ZrAgAl (space group P-6m2), (11-20) surface, 4.5 Å film
functional: r2SCAN+rVV10+SOC
remark: doubtful: it includes the strain energy of another functional's geometry
surface energy: 1.80 J/m^2

AgNaSe₄Y₂ (space group P2/m, monoclinic), neutral sodium vacancy (VNa), 32-atom simulation cell
functional: hybrid DFT (HSE06)
theoretical width of the largest electronic gap close to EF: 2.540 eV
theoretical occupied-unoccupied gap: 0.000 eV

V3GaC (space group Cmcm), (110) surface, 5.7 Å film
functional: hybrid DFT (HSE06)
theoretical energy band gap: 0.00 eV

scheelite-type LuVO4 (space group I41/a), Ti substituting for Lu, 1 in 4
functional: DFT (r2SCAN)
ΔE_sub: 3.23 eV

SSe₂Te₂Zn₅ (space group P1, triclinic)
functional: DFT-PBEsol
enthalpy of formation: -0.57 eV per atom

Ir₂Ni (space group I4/mmm, tetragonal), (001) face, 10.8-Å-thick slab
functional: DFT (r2SCAN)
surface energy: 3.21 J/m^2

AlTa₂ (space group I4₁/amd, tetragonal)
functional: DFT (r2SCAN)
electronic DOS in a window of about ±0.4 eV centered on the Fermi energy: 0.463 states/eV per atom

AlCu₅Ni₆ (space group Immm, orthorhombic), (001) face, 10.7-Å-thick slab
functional: EAM (force field)
surface energy: 1.70 J/m^2

Ba₂LaRu₆Sb₆ (space group Fmmm, orthorhombic)
functional: DFT (r2SCAN)
V/N: 23.4 Å³ per atom

monoclinic ZrO2 (space group P21/c), In substituting for Zr, 1 in 16
functional: r2SCAN+D3(BJ)-ATM
ΔE_sub: 8.24 eV

Hg₃S₂Se (space group Cc, monoclinic), (010) face, 12.7-Å-thick slab
functional: r2SCAN+D3(BJ)-ATM
electron affinity (EA): 4.99 eV

Mo₃S₇TeZr (space group P3m1, trigonal)
functional: r2SCAN+D3(BJ)
a-axis length: 3.308 Å
unit-cell edge length c: 25.00 Å

GaO (space group Immm)
functional: DFT (r2SCAN)
isotropic shear modulus μ (Hill approximation): 52.37 GPa
E_VRH: 135.5 GPa
ν (Hill average): 0.294
longitudinal wave velocity of the polycrystalline aggregate: 5.827 km s⁻¹
isotropic aggregate VS: 3.147 km s⁻¹
elastic-constant Debye temperature TD: 439.6 K

Ti2PbN (space group R-3m)
functional: DFT-PBEsol
electronic DOS in a window of about ±0.4 eV centered on the Fermi energy: 0.627 states/eV per atom

Ti6Cu4In5Pb (space group Amm2)
functional: DFT (r2SCAN)
theoretical energy band gap: 0.00 eV

In3SbTe2 (space group Immm), (100) surface, 8.6 Å film
functional: DFT (LDA)
work function Φ: 4.67 eV

MgCd3SSe3 (space group Cm), (010) surface, 8.5 Å film
functional: hybrid DFT (HSE06)
mean distance to the closest neighbouring atom: 2.525 Å
slab thickness between the outermost nuclei: 6.992 Å
minimum nearest-neighbour distance: 2.375 Å

GeHf₂Mn₃ (space group R3̄m, rhombohedral), neutral hafnium vacancy (VHf), 24-atom simulation cell
functional: PBEsol+DMFT
largest screened d-shell local moment in the paramagnetic phase: 0.955 μB
maximum equal-time d-shell moment: 2.235 μB

La₄O₂Sn₃Sr₂ (space group I4/mmm, tetragonal), (101) face, 9.7-Å-thick slab
functional: HISS+SOC
theoretical energy band gap: 0.34 eV

TbOCl (space group P4/nmm), (100) surface, 5.8 Å film
functional: DFT (r2SCAN)
remark: doubtful: the cell isn't fully relaxed
magnetic moment: 2.00 μ_B/atom

tetragonal perovskite O₃SnTi (space group P4mm, tetragonal)
functional: GW (G₀W₀@HSE06)
photon energy at which the absorption coefficient reaches 10 μm⁻¹: 4.159 eV
R(589 nm): 16.57 %
refractive index at 589 nm: 2.373
optical constant k at λ = 589 nm: 0.000
refractive index at 193 nm: 2.867
optical constant k at λ = 193 nm: 0.963

Br₅ClHgInTl (space group P1, triclinic)
functional: hybrid DFT (HSE06)
remark: doubtful: it includes the strain energy of another functional's geometry
enthalpy of mixing ΔH_mix from the P312 end members TlHgInCl₆ and TlHgInBr₆: -2.962 meV/atom

Bi₂FO₉Rb₂Sr₄ (space group Cm, monoclinic), dopants far apart
functional: TPSSh
theoretical occupied-unoccupied gap: 1.284 eV

Ca3Pt2Ga9 (space group C2/m)
functional: DFT (LDA)
electronic DOS in a window of about ±0.4 eV centered on the Fermi energy: 0.331 states/eV per atom